First-principles data

Mn4InGaO7 (space group P63/mmc)
functional: PBE+U
V/N: 13.4 Å^3/atom

Sm$_3$MnAu$_5$ (space group R$\bar{3}$)
functional: PBE
V/N: 22.4 Å^3/atom